Calculated properties

[rVV10] Sb3GaSe2S2Te2 (Cm) (remark: doubtful): CBM effective mass = 0.26 m0